First-principles data

Within PW91, Pd5Ga3 (Pbam) (remark: doubtful: it includes the strain energy of another functional's geometry) is found to have an enthalpy of formation of -0.6 eV/atom. ScGaNb2O8 (C222, #21) was studied in DFT (PBEsol), where its enthalpy of formation equals -2.8 eV/atom. GeO2 (C2/c, #15) was studied in DFT (PBE), where its enthalpy of formation equals -1.6 eV/atom. Experimentally, GeO2 (phase not stated) has a formation enthalpy of -2.004 eV/atom (298 K). Within DFT (PBEsol), Lu3Sb5O12 (I-43m, #217) (remark: doubtful) is found to have an enthalpy of formation of -2.2 eV/atom. Within DFT (r2SCAN), IrAgRuAl9 (P4mm, #99) (remark: doubtful: it includes the strain energy of another functional's geometry) is found to have an enthalpy of formation of -0.3 eV/atom. Mg3ZnGe2Si2N8 (P1) was studied in DFT (PBE) (remark: doubtful: it includes the strain energy of another functional's geometry), where its enthalpy of formation equals -0.7 eV/atom. Within DFT (r2SCAN), FeAlO3 (R32, #155) (remark: not the ground state; doubtful: it includes the strain energy of another functional's geometry) is found to have an enthalpy of formation of -2.4 eV/atom. Within PW91, In4AlP5 (I-4, #82) is found to have an enthalpy of formation of -0.3 eV/atom. MnCoSn (P63/mmc) was studied in DFT (PBEsol), where its enthalpy of formation equals 0.0 eV/atom. Within DFT-LDA, Ni3Cd3Se4 (Pm, #6) (remark: doubtful: it includes the strain energy of another functional's geometry) is found to have an enthalpy of formation of -0.1 eV/atom. BaZn2B2 (I4/mmm, #139) was studied in DFT (PBE), where its enthalpy of formation equals 0.4 eV/atom. CaC2 (P-1, #2) (starting from P-1 structure 1) was studied in DFT-LDA, where its enthalpy of formation equals 0.1 eV/atom. Measurements on CaC2 (α) find a formation enthalpy of -62.8 kJ/mol (298 K). Sn3Pb3Si2 (P3m1, #156) was studied in SCAN (remark: doubtful: it includes the strain energy of another functional's geometry), where its enthalpy of formation equals 0.2 eV/atom. Within PET-MAD-S 1.6 (machine-learned potential), Ge2Si (Pm) is found to have an enthalpy of formation of 0.0 eV/atom. Within LAK, rock-salt ZrN (remark: doubtful: it includes the strain energy of another functional's geometry) is found to have an enthalpy of formation of -1.8 eV/atom. Measurements on it find a formation enthalpy of -368.2 kJ/mol (cubic, 298 K). AsCl3 (P212121, #19) was studied in rev-vdW-DF2, where its enthalpy of formation equals -0.8 eV/atom. YTiAl2O6 (R3, #146) was studied in DFT (PBEsol), where its enthalpy of formation equals -3.1 eV/atom. Within MACE-MPA-0 (machine-learned potential), AsAlB2N4 (P3m1, #156) (remark: doubtful: it includes the strain energy of another functional's geometry) is found to have an enthalpy of formation of -0.3 eV/atom. Sn3Ge2Si (P3m1, #156) was studied in PET-OMat-S (machine-learned potential), where its enthalpy of formation equals 0.1 eV/atom. Within DFT (PBEsol), Cd6Se5Te (Cm, #8) (remark: doubtful: it includes the strain energy of another functional's geometry) is found to have an enthalpy of formation of -0.5 eV/atom. Within MACE-MPA-0 (machine-learned potential), Mn4Bi3As (P-6m2, #187) is found to have an enthalpy of formation of 0.1 eV/atom. Within r2SCAN+rVV10, CdSnTe2 (P4mm, #99) is found to have an enthalpy of formation of -0.1 eV/atom. Hg2ZnS2Se (P3m1, #156) was studied in PW91, where its enthalpy of formation equals -0.4 eV/atom. Within PBE+U, GdCu10P4 (C2/m, #12) is found to have an enthalpy of formation of -0.3 eV/atom.